According to DD-PBE0 on HSE06 geometries, a defect pair of Mg incorporated on the In sublattice and N incorporated on the O sublattice in cubic In2O3 (charge +1, spin 1/2, on the In site with 6 O at a mean 2.19 Å, about C1 symmetry, nucleus: In with 5 O at 2.08 to 2.20 Å, 3.06 Å from the atom with the most spin) has a CQ(¹¹⁵In) of -116 MHz and a local spin population from Voronoi analysis of 0.003 electrons.